DFT results

the reaction AlCl3* → AlCl2* + Cl* on Al/Sc-terminated Al3Sc(111) precovered with 4.3 N(CH3)2 per nm², 1.16 nm² cell by rev-vdW-DF2 (remark: the saddle has no imaginary mode on a rigid slab; the surface itself rearranges) -> aluminum-chlorine distance in the activated complex (bond being broken) 3.38 Å, q_ads(TS), net Bader charge -0.86 e, zero-point vibrational energy correction to the forward reaction barrier 0.00 eV
the reaction Al(Me-amd)Cl2* → Al(Me-amd)Cl* + Cl* on Al-terminated NiAl(100), Me-amd: N,N'-dimethylacetamidinate by rev-vdW-DF2 -> aluminum-chlorine distance in the activated complex (bond being broken) 3.51 Å, magnitude of the TS imaginary frequency with the slab atoms held fixed 70 cm⁻¹, q_ads(TS), net Bader charge -3.12 e, zero-point vibrational energy correction to the forward reaction barrier -0.03 eV
reaction Al(N(CH3)2)3Cl* → Al(N(CH3)2)3* + Cl* on Al-terminated D023-ZrAl3(110) by rev-vdW-DF2 -> aluminum-chlorine distance in the activated complex (bond being broken) 2.81 Å, magnitude of the TS imaginary frequency with the slab atoms held fixed 76 cm⁻¹, q_ads(TS), net Bader charge -1.31 e, zero-point vibrational energy correction to the forward reaction barrier -0.06 eV
Al(CH3)2Cl* → Al(CH3)2* + Cl* on Al-terminated θ-CuAl2(001) with 6.8 I/nm² preadsorbed, 1.46 nm² of surface per periodic cell by rev-vdW-DF2 (remark: the saddle has no imaginary mode on a rigid slab; the surface itself rearranges) -> aluminum-chlorine distance in the activated complex (bond being broken) 2.71 Å, q_ads(TS), net Bader charge -0.15 e, zero-point vibrational energy correction to the forward reaction barrier 0.00 eV